compound & symmetry & system & theory & result \\
\hline
Pb3Si13 (lead silicide) & R3m, rhombohedral & +3% uniaxial strain along [0001] & r2SCAN & lattice constant a 3.997 Å; lattice constant c 82.05 Å; density 4.329 g/cm³; mean distance to the nearest neighbour 2.426 Å; shortest distance from Pb to its first shell of neighbours 2.582 Å; longest distance from Pb to its first shell of neighbours 2.728 Å \\
TiZrPtS6 & P3m1 & at 2 GPa & r²SCAN+D3(BJ) & lattice constant a 3.521 Å; lattice constant c 16.13 Å; density 5.048 g/cm³; mean distance to the nearest neighbour 2.448 Å; shortest distance from Ti to its first shell of neighbours 2.439 Å; longest distance from Ti to its first shell of neighbours 2.441 Å \\
Co-Pd-Zn compound CoPd4Zn & P4/mmm, tetragonal & - & PBEsol & lattice constant a 2.756 Å; lattice constant c 10.79 Å; density 11.15 g/cm³; mean distance to the nearest neighbour 2.587 Å; shortest distance from Co to its first shell of neighbours 2.573 Å; longest distance from Co to its first shell of neighbours 2.756 Å \\
Ta-Mn-Ni-Rh compound TaMnNi5Rh & Pmmm, orthorhombic & -1.6% uniaxial strain along [010] & r2SCAN & lattice constant a 3.687 Å; lattice constant b 5.054 Å; lattice constant c 5.172 Å; density 10.89 g/cm³; mean distance to the nearest neighbour 2.495 Å; shortest distance from Mn to its first shell of neighbours 2.527 Å \\
SrGeF6 & Fm-3m, cubic & - & HSE06 & lattice constant a 8.426 Å; density 3.044 g/cm³; mean distance to the nearest neighbour 1.875 Å \\
Ba-Mg-In compound BaMgIn3 & I-4m2, tetragonal & at 1 GPa & r2SCAN & lattice constant a 4.795 Å; lattice constant c 12.51 Å; density 5.842 g/cm³; mean distance to the nearest neighbour 3.052 Å; shortest distance from In to its first shell of neighbours 2.850 Å; longest distance from In to its first shell of neighbours 2.941 Å \\
Mg3Cu3P4 (magnesium copper phosphide) & P-43m, cubic & - & r2SCAN & lattice constant a 5.612 Å; density 3.640 g/cm³; mean distance to the nearest neighbour 2.406 Å \\
TaSn3SSe7 & P3m1 & - & r²SCAN+D3(BJ) & lattice constant a 3.724 Å; lattice constant c 24.77 Å; density 6.263 g/cm³; mean distance to the nearest neighbour 2.657 Å; shortest distance from Se to its first shell of neighbours 2.637 Å; longest distance from Se to its first shell of neighbours 2.685 Å \\